Within one-shot HSE06 on r2SCAN+rVV10 orbitals and geometries, an unsupported (-111) nanosheet comprising 5 cationic layers of m-HfO<sub>2</sub> (P21/c) (at +1.5% biaxial strain, bare) (remark: not checked against measurements) is found to have an E<sub>surf</sub> (mean of both faces, relative to the equally strained crystal) of 1.2 J/m^2, a total energy minus that of the strain-free bulk P21/c structure of 350.6 meV per cation and a parent-crystal energy at the film's strain, referenced to the bulk monoclinic P21/c phase at zero strain of 15.1 meV per cation.